Computed values

We ran r2SCAN on a Mg dopant on a Ga site paired with an O dopant on a P site (Mg_Ga–O_P) in 3C-GaP (charge state -2) and found that its Q_Ga (Bader, single atom at r = 4.1 Å from the defect centre) is 0.78 e, its Q_Ga (Bader, single atom at r = 4.4 Å from the defect centre) is 0.79 e, its mean Bader charge on 4 P atoms at 4.4 Å from the defect centre is -0.81 e and its mean Bader charge on 2 Ga atoms at 4.5 Å from the defect centre is 0.78 e.
When vacancy-mediated Ga diffusion in RhAl in Pm-3m, cubic (substituting for Al, as a complex with a vacant Al site) is calculated with r2SCAN, the Bader charge of Ga in the lowest-energy configuration is 0.58 e, the Ga magnetic moment in the lowest-energy configuration is 0 Bohr magnetons, the relaxation volume Ω_rel of the lowest-energy state is -5.6 Å³, the d_min(Ga-Rh) in the lowest-energy configuration is 2.55 Å and the d_min(Ga-Al) in the lowest-energy configuration is 2.98 Å.
We ran r2SCAN on a Re dopant on a Ga site (Re_Ga) in CuAu-I ordered In0.5Ga0.5As (In and Ga in alternate (001) planes (the real alloy is mostly random), charge 0, atom: Ga with 4 As at 2.48 to 2.51 Å, 4.1 Å from the defect) and found that its net Bader charge on Ga in the ground state is 0.66 e and its Δq_Bader(Ga) relative to the pristine bulk is -0.02 e.
When Hf on Ga's site next to Mg on Ga's site in beta-Ga2O3 in C2/m (charge 0, on the Ga site with 6 O at 1.94 to 2.07 Å) is calculated with r2SCAN, the Q_Ga (Bader, single atom at r = 4.7 Å from the defect centre) is 2.00 e.
We ran r2SCAN on a Ga dopant on a Si site (Ga_Si) in Mo3Si in Pm-3n, cubic and found that its Bader charge on Ga is -0.31 e, its Ga magnetic moment is 0 Bohr magnetons, its relaxation volume ΔV_rel is 1.9 Å³ and its shortest Ga-Mo interatomic distance is 2.75 Å.
When a Ga atom (in C2H6Ga; bonded to 2 C, and to 2 O of the surface) of the adsorbed product of the step O-H* + GaMe3 → O-GaMe2* + CH4 on hydroxylated wurtzite ZnO(10-10), with 3.0 terminal OH, 3.0 bridging OH and 3.0 H2O per nm² (coverage 0.75 per nm²) is calculated with r2SCAN on r2SCAN+rVV10 geometries (remark: the product may have lower forms), the Ga Bader charge (ground state) is 1.49 e, the atoms-in-molecules (AIM) charge on Ga with the core vacancy present and its charge counted is 1.82 e and the adsorbate Bader electron gain in the core-hole state (overstates charge transfer) is 0.24.
When a Ga atom (in C4H10Ga; bonded to 2 C, and to 2 O of the surface) of the adsorbed product of the step O-H* + GaEt3 → O-GaEt2* + C2H6 on hydroxylated cubic bixbyite In2O3(111) (3.4 bridging OH/nm²) (surface concentration Γ = 0.56 nm⁻²) is calculated with r2SCAN on r2SCAN+rVV10 geometries (remark: the product may have lower forms), the Ga Bader charge (ground state) is 1.46 e, the atoms-in-molecules (AIM) charge on Ga with the core vacancy present and its charge counted is 1.76 e and the adsorbate Bader electron gain in the core-hole state (overstates charge transfer) is 0.26.
When vacancy-mediated Ga diffusion in TaSi2 in P6222, hexagonal (substituting for Si, as a complex with a vacant Si site) is calculated with r2SCAN, the Bader charge of Ga in the lowest-energy configuration is -0.12 e, the Ga magnetic moment in the lowest-energy configuration is 0 Bohr magnetons, the relaxation volume Ω_rel of the lowest-energy state is 1.5 Å³, the d_min(Ga-Si) in the lowest-energy configuration is 2.51 Å and the d_min(Ga-Ta) in the lowest-energy configuration is 2.67 Å.